DFT results

Calculations on interstitial Ni (Ni_i) in rhombohedral BaTiO3 (R3m) with r2SCAN yield a Bader charge of the Ni atom in charge state +4 of 1.25 e, a Bader charge of the Ni atom in charge state +3 of 1.19 e, a Bader charge of the Ni atom in charge state +2 of 0.96 e, a Bader charge of the Ni atom in charge state +1 of 0.73 e and a Bader charge of the Ni atom in charge state 0 of 0.45 e.